First-principles data

Ga₈Te₃Se₅ (Cm), two-dimensional crystal, 1 layer
functional: HISS
calculated Eg (direct): 2.686 eV